Computed values

Within DFT (PBEsol), a pseudomorphic Nb overlayer on Rh(110) (remark: the same calculation in r2SCAN+rVV10 missed its lab check on wetting; the program warned about an electronic state) is found to have a binding energy per atom of the first monolayer against free atoms (positive if bound) of 8.34 eV.
Within rev-vdW-DF2, cyclo[SiSiSi] adsorbed on Mo(321) (remark: an adsorbate's atoms are at most weakly bonded to each other) is found to have a shortest bond from adsorbate Si to surface Mo of 2.44 Å and a longest Si-Si bond length within the adsorbate of 2.73 Å.
Within PBEsol on r²SCAN geometries, Mo on Cu's site in amorphous Cu50Ta50 (mean over sites) (remark: not checked against measurements; a learned potential made the glass; only 2 sites gave a value) is found to have a substitution energy (against bulk Mo and bulk Cu) of 0.41 eV.
An In atom (bonded to 5 O at 2.02 to 2.24 Å) in amorphous mixed oxide of indium, gallium and zinc in the atomic proportions 3:1:2 (quenched structure 4, no defects) was studied in LAK on r²SCAN geometries (remark: such values missed their lab check, which had only other elements; a learned potential made the glass), where its quadrupole coupling C_Q of ¹¹⁵In equals -104 MHz.